First-principles data

wurtzite-type Al$_{0.86}$Sc$_{0.14}$N(0001) layer contacted on both sides by grounded WSi$_2$(110) electrodes, 8 cation planes thick, ordered alloy with zigzag chains of the rarer cation, tetragonal WSi2 strained to fit the film, abrupt single-domain model; r2SCAN+rVV10 (remark: not checked against measurements; the electrode is strained by up to 7.7%; an electrode reconstructed); out-of-plane polarization in the film's middle as a share of the bulk's: 102 %
t-PbZr$_{0.5}$Ti$_{0.5}$O$_3$(001) (space group P4mm) between Co-terminated CoAl(001) electrodes in short circuit, 16 cation planes thick, ending in (Zr,Ti)O2 below and PbO above, ordered alloy, CsCl-type CoAl strained to fit the film, abrupt single-domain model, polarized toward the top interface; r2SCAN+rVV10 (remark: not checked against measurements); out-of-plane polarization in the film's middle as a share of the bulk's: 92 %